First-principles data

At the ωB97M-V without VV10//ωB97X-D3(BJ) level, gaseous TaF4(NCO) (name: tetrafluoro(isocyanato)tantalum) shows a total dipole moment of 0.74 D.
At the scalar-relativistic r²SCAN level, an isolated pair of neutral K and Y atoms (lowest electronic state found, positive if the Y end is positive) shows a dipole moment at a separation of 0.6 Å of 0.52 D, a dipole moment at a separation of 0.7 Å of 1.54 D, a dipole moment at a separation of 0.8 Å of 1.53 D, a dipole moment at a separation of 0.9 Å of 1.03 D, a dipole moment at a separation of 1 Å of 0.89 D and a dipole moment at a separation of 1.1 Å of -0.06 D.
According to rev-vdW-DF2, gaseous Ru(C12H21O)(C5Me5) (C12H21O has SMILES C=C(C=C([O-])C(C)(C)C)C(C)(C)C) (from the crystal with space group P212121, 4 formula units per primitive cell) has a total dipole moment of 2.71 D, an average ruthenium–oxygen bond length of 2.156 Å and an average ruthenium–carbon bond length of 2.203 Å.
According to PBE0-D3(BJ), gaseous Rh(CO)4 has a total dipole moment of 0.00 D, a highest occupied molecular orbital (HOMO) energy of -5.67 eV, a calculated HOMO–LUMO gap of 2.13 eV, a vibrational zero-point energy of 82.8 kJ mol⁻¹, an entropy at 298 K and standard pressure of 416 J/(mol K) and a harmonic frequency of the strongest IR band of 2108 cm-1.
At the ωB97M-V without VV10//ωB97X-D3(BJ) level, gaseous NMe2 (name: dimethylaminyl radical) shows a total dipole moment of 1.77 D.
At the scalar-relativistic r²SCAN level, a pair of neutral Mg and Si atoms in vacuum (lowest electronic state found, positive if the Si end is positive) shows a dipole moment at a separation of 2.4 Å of -3.27 D.
According to rev-vdW-DF2, gaseous Ru(C5H4I)(C5H5) (C5H4I has SMILES Ic1cc[cH-]c1) (from the crystal with space group Pc, 4 formula units per primitive cell, hypothetical packing copied from the Fe analogue) has a total dipole moment of 1.89 D and an average ruthenium–carbon bond length of 2.181 Å.
At the PBE0-D3(BJ) level, gaseous TeCl(NH2) shows a total dipole moment of 1.96 D, a highest occupied molecular orbital (HOMO) energy of -6.36 eV, a calculated HOMO–LUMO gap of 4.38 eV, a vibrational zero-point energy of 71.3 kJ mol⁻¹, an entropy at 298 K and standard pressure of 306 J/(mol K) and a harmonic frequency of the strongest IR band of 508 cm-1.
According to scalar-relativistic r²SCAN, a pair of neutral Sb and Te atoms in vacuum (lowest electronic state found, positive if the Te end is positive) has a dipole moment at a separation of 1.4 Å of 0.81 D, a dipole moment at a separation of 1.5 Å of 0.78 D, a dipole moment at a separation of 1.6 Å of 0.73 D, a dipole moment at a separation of 1.8 Å of 0.52 D, a dipole moment at a separation of 2 Å of 0.18 D and a dipole moment at a separation of 2.2 Å of -0.27 D.
At the scalar-relativistic r²SCAN level, a pair of neutral Al and Bi atoms in vacuum (lowest electronic state found, positive if the Bi end is positive) shows a dipole moment at a separation of 0.6 Å of 1.41 D, a dipole moment at a separation of 0.7 Å of 0.12 D, a dipole moment at a separation of 0.8 Å of -0.31 D, a dipole moment at a separation of 0.9 Å of 0.02 D, a dipole moment at a separation of 1 Å of -0.06 D and a dipole moment at a separation of 1.1 Å of -0.23 D.
According to ωB97M-V without VV10//ωB97X-D3(BJ), gaseous Si(CF3)3 (name: tris(trifluoromethyl)silicon) has a total dipole moment of 1.72 D.
According to scalar-relativistic r²SCAN, a pair of neutral Al and Sn atoms in vacuum (lowest electronic state found, positive if the Sn end is positive) has a dipole moment at a separation of 2 Å of -1.00 D, a dipole moment at a separation of 2.2 Å of -0.34 D and a dipole moment at a separation of 2.4 Å of -0.51 D.
According to scalar-relativistic r²SCAN, a pair of neutral Ca and Hf atoms in vacuum (lowest electronic state found, positive if the Hf end is positive) has a dipole moment at a separation of 2.2 Å of -4.54 D, a dipole moment at a separation of 2.4 Å of -2.54 D, a dipole moment at a separation of 2.6 Å of -1.63 D and a dipole moment at a separation of 2.8 Å of -1.30 D.
At the PBE0-D3(BJ) level, gaseous Ca(iPr-fmd)2 (iPr-fmd: N,N'-diisopropylformamidinato) shows a total dipole moment of 0.00 D, a highest occupied molecular orbital (HOMO) energy of -5.56 eV, a calculated HOMO–LUMO gap of 5.19 eV, a vibrational zero-point energy of 1130.7 kJ mol⁻¹, an entropy at 298 K and standard pressure of 704 J/(mol K) and a harmonic frequency of the strongest IR band of 1616 cm-1.
According to PBE0-D3(BJ), gaseous InF3(NMe3) has a total dipole moment of 6.34 D, a highest occupied molecular orbital (HOMO) energy of -9.04 eV, a calculated HOMO–LUMO gap of 7.44 eV, a vibrational zero-point energy of 337.8 kJ mol⁻¹, an entropy at 298 K and standard pressure of 439 J/(mol K) and a harmonic frequency of the strongest IR band of 589 cm-1.
According to ωB97M-V without VV10//ωB97X-D3(BJ), gaseous SeCl(NEtMe) (name: chloro(ethylmethylamido)selenium) has a total dipole moment of 2.57 D.
At the scalar-relativistic r²SCAN level, a pair of neutral Ne and Rb atoms in vacuum (lowest electronic state found, positive if the Rb end is positive) shows a dipole moment at a separation of 0.2 Å of 0.05 D, a dipole moment at a separation of 0.25 Å of -0.22 D, a dipole moment at a separation of 0.3 Å of 0.25 D, a dipole moment at a separation of 0.35 Å of 2.42 D, a dipole moment at a separation of 0.4 Å of 2.86 D and a dipole moment at a separation of 0.45 Å of 3.16 D.
At the PBE0-D3(BJ) level, gaseous IrI (remark: spin-orbit coupling is treated only roughly) shows a total dipole moment of 2.31 D, a highest occupied molecular orbital (HOMO) energy of -6.67 eV, a calculated HOMO–LUMO gap of 3.28 eV, a vibrational zero-point energy of 1.3 kJ mol⁻¹, an entropy at 298 K and standard pressure of 275 J/(mol K) and a harmonic frequency of the strongest IR band of 223 cm-1.
At the scalar-relativistic r²SCAN level, an isolated pair of neutral As and Br atoms (lowest electronic state found, positive if the Br end is positive) shows a dipole moment at a separation of 2 Å of 0.38 D and a dipole moment at a separation of 2.2 Å of -0.51 D.
At the ωB97M-V without VV10//ωB97X-D3(BJ) level, gaseous SnFBr2 (name: dibromofluorotin) shows a total dipole moment of 2.29 D.
According to ωB97M-V without VV10//ωB97X-D3(BJ), gaseous C2F3I (name: trifluoroiodoethylene) has a total dipole moment of 0.95 D.
At the PBE0-D3(BJ) level, gaseous SiMe3(NHSiMe3) shows a total dipole moment of 0.47 D, a highest occupied molecular orbital (HOMO) energy of -6.80 eV, a calculated HOMO–LUMO gap of 6.47 eV, a vibrational zero-point energy of 624.8 kJ mol⁻¹, an entropy at 298 K and standard pressure of 520 J/(mol K) and a harmonic frequency of the strongest IR band of 947 cm-1.
According to rev-vdW-DF2, gaseous Zr(C15H28N3)(hmds)(NMe2)2 (C15H28N3 has SMILES CN(C)C(=NC1CCCCC1)[N-]C1CCCCC1) (from the crystal with space group P-1, 2 formula units per primitive cell) has a total dipole moment of 4.05 D and an average zirconium–nitrogen bond length of 2.179 Å.
According to ωB97M-V without VV10//ωB97X-D3(BJ), gaseous AlMe2(dmp) (name: (3-dimethylaminopropyl)dimethylaluminium) has a total dipole moment of 4.19 D.